Calculated properties

| crystal | symmetry | functional | remark | result |
|---|---|---|---|---|
| VRuRhZn intermetallic | #216 | r2SCAN | - | distance between the nearest ruthenium and zinc atoms 2.58 Å; distance between the nearest vanadium and rhodium atoms 2.58 Å |
| Zr5CuIn4 intermetallic | #123 | r2SCAN | - | absorptive part of the interband relative permittivity at 3 eV 15; absorptive part of the interband relative permittivity at 5 eV 12 |
| C7H9BrCuN | #15 | r2SCAN | - | r2SCAN band gap without spin-orbit coupling 1.48 eV |
| Y2Cu | Pnma | r2SCAN | metallic, and in good metals electrons carry most of the heat | ratio of bulk modulus to shear modulus 2.56; speed of sound (longitudinal) 3.99 km s⁻¹; S-wave velocity V_S 2.02 km s⁻¹; Debye-averaged speed of sound 2.27 km s⁻¹; T_Debye 231 K; κ_ph,min 0.53 W/mK |